DFT results

When Cd2SeTe3Zn2 (P-4m2, #115) is calculated with Stillinger-Weber (force field), the lowest optical phonon at the zone centre (negative if imaginary) is 56.00 cm⁻¹.